Calculated properties

According to rev-vdW-DF2, WOI3* → WI3* + O* on the Si-terminated tetragonal WSi2(112) surface (remark: the saddle has no imaginary mode on a rigid slab) has a W–O distance in the transition state, breaking bond of 2.62 Å, a Q_ads^TS (Bader, net) of -2.11 e and an E_ZPE(TS) − E_ZPE(IS) of -0.03 eV.